According to r²SCAN, manganese sitting on aluminum or gallium sites where the Al0.25Ga0.75N layer meets the underlying GaN(0001) (2.85×10¹⁴/cm²) has a segregation energy E_seg from the GaN interior of -0.01 eV, a segregation energy E_seg from the Al0.25Ga0.75N interior of -0.02 eV, an E(dopant in Al0.25Ga0.75N) − E(dopant in GaN) of 0.01 eV and a change in the band offsets of Al0.25Ga0.75N relative to GaN of 0.12 eV.